Computed values

Q: What does r²SCAN give for the ZrFe3Co8Al4(110) surface [I4/mmm]?
A: The surface energy σ is 2.35 J/m2.

Task: estimate the r²SCAN result for the (10-1) surface of Hg3AuSi2OF13 [P1] (remark: may be polar).
Answer: surface energy σ 0.29 J/m2

Q: What does r2SCAN+rVV10 give for the (121) surface of Tl9BiTe6 [I4/m] (remark: perhaps lowered by a distortion)?
A: The surface energy σ is 0.37 J/m2.

Q: What does r2SCAN+rVV10 give for the Tl3CuTeSe(110) surface [I213] (remark: perhaps lowered by a distortion)?
A: The surface energy σ is 0.12 J/m2.